An O atom (bonded to 1 In, 2 Ga and 1 Zn; 3.64 Å from the defect) at interstitial H (charge -1; as a hydroxyl; nearest metals Ga at 2.5 Å, In at 2.7 Å, In at 2.9 Å, In at 2.9 Å and Zn at 3.0 Å) in a-InGaZnO4 was studied in r2SCAN (remark: not checked against measurements; a learned potential made the glass; it may ionize in a larger cell; metals trap two of the electrons, and in HSE06 such forms are almost never as stable as charge +1; includes a lasting rearrangement of the glass; without the cell's charged background, about 0.2 eV higher per unit of positive charge; with the core hole its sign may differ), where its initial-state O 1s core-level binding energy shift relative to the O average in the defect-free film equals 0.72 eV and its initial-state contribution to the O 1s binding energy shift, referenced to the same atom with no defect present equals 0.44 eV.

An O atom (bonded to 3 Ga; 3.60 Å from the defect) at interstitial H (charge +1; as a hydroxyl; nearest metals Zn at 2.4 Å, In at 2.5 Å, In at 2.8 Å, Ga at 2.9 Å and Zn at 2.9 Å) in a-InGaZnO (In:Ga:Zn = 1:3:2) was studied in r2SCAN (remark: not checked against measurements; a learned potential made the glass; without the cell's charged background, about 0.2 eV higher per unit of positive charge; with the core hole its sign may differ), where its initial-state O 1s core-level binding energy shift relative to the O average in the defect-free film equals 0.03 eV and its initial-state contribution to the O 1s binding energy shift, referenced to the same atom with no defect present equals 0.10 eV.

Within r2SCAN, an O atom (bonded to 3 In; 2.44 Å from the defect) at an O vacancy holding one H (charge +1; as H on metal; the missing O was bonded to 4 In; nearest metals In at 2.2 Å, In at 2.2 Å, In at 2.4 Å, In at 2.6 Å and In at 3.6 Å) in amorphous In2O3 (remark: not checked against measurements; a learned potential made the glass; includes a lasting rearrangement of the glass; without the cell's charged background, about 0.2 eV higher per unit of positive charge; with the core hole its sign may differ) is found to have an initial-state O 1s core-level binding energy shift relative to the O average in the defect-free film of 0.13 eV and an initial-state contribution to the O 1s binding energy shift, referenced to the same atom with no defect present of 0.54 eV.

Within r2SCAN, an O atom (bonded to 3 In and 1 Ga; to 2 In and 1 Ga without the defect; 3.51 Å from the defect) at interstitial H (charge +1; as a hydroxyl; nearest metals Ga at 2.4 Å, In at 2.7 Å, Ga at 2.8 Å, In at 2.9 Å and In at 3.1 Å) in amorphous oxide of In and Ga in the atomic ratio 1:1 (remark: not checked against measurements; a learned potential made the glass; includes a lasting rearrangement of the glass; without the cell's charged background, about 0.2 eV higher per unit of positive charge; with the core hole its sign may differ) is found to have an initial-state O 1s core-level binding energy shift relative to the O average in the defect-free film of 0.21 eV and an initial-state contribution to the O 1s binding energy shift, referenced to the same atom with no defect present of 0.50 eV.

An O atom (bonded to 1 In, 1 Ga and 1 Zn; 3.83 Å from the defect) at interstitial H (charge -1; as H on metal; nearest metals In at 1.8 Å, In at 2.0 Å, In at 2.9 Å, Zn at 3.0 Å and Zn at 3.0 Å) in a-InGaZnO (In:Ga:Zn = 1:1:2) was studied in r2SCAN (remark: not checked against measurements; a learned potential made the glass; usually not the lowest form at this charge; includes a lasting rearrangement of the glass; without the cell's charged background, about 0.2 eV higher per unit of positive charge; with the core hole its sign may differ), where its initial-state O 1s core-level binding energy shift relative to the O average in the defect-free film equals -0.62 eV and its initial-state contribution to the O 1s binding energy shift, referenced to the same atom with no defect present equals 0.10 eV.

Within r2SCAN, an O atom (bonded to 1 In and 2 Ga; 2.23 Å from the defect) at an O vacancy (charge +2; the missing O was bonded to 3 In and 1 Ga; nearest metals Ga at 2.1 Å, In at 2.5 Å, In at 2.5 Å, In at 2.7 Å and In at 3.3 Å) in amorphous In-Ga-Zn oxide (In:Ga:Zn = 3:1:1) (remark: not checked against measurements; a learned potential made the glass; without the cell's charged background, about 0.2 eV higher per unit of positive charge; with the core hole its sign may differ) is found to have an initial-state O 1s core-level binding energy shift relative to the O average in the defect-free film of 0.14 eV and an initial-state contribution to the O 1s binding energy shift, referenced to the same atom with no defect present of -0.07 eV.

Within r2SCAN, an O atom (bonded to 2 Ga and 1 Zn; 3.91 Å from the defect) at interstitial H (charge -1; as a hydroxyl; nearest metals Ga at 2.3 Å, Zn at 2.5 Å, Zn at 2.8 Å, Zn at 2.9 Å and Zn at 3.0 Å) in amorphous oxide of Ga and Zn in the atomic ratio 1:1 (remark: not checked against measurements; a learned potential made the glass; metals trap two of the electrons, and in HSE06 such forms are almost never as stable as charge +1; includes a lasting rearrangement of the glass; without the cell's charged background, about 0.2 eV higher per unit of positive charge; with the core hole its sign may differ) is found to have an initial-state O 1s core-level binding energy shift relative to the O average in the defect-free film of 0.24 eV and an initial-state contribution to the O 1s binding energy shift, referenced to the same atom with no defect present of 0.24 eV.

Within r2SCAN, an O atom (neighbours Ga at 1.95 Å (which has 5 O), Ga at 2.05 Å (5 O), In at 2.19 Å (5 O), In at 2.29 Å (6 O)) in a-InGaZnO (In:Ga:Zn = 2:2:1) (defect-free, quenched sample 7) (remark: not checked against measurements; a learned potential made the glass) is found to have an initial-state O 1s core-level binding energy shift relative to the O average in the defect-free film of -0.09 eV.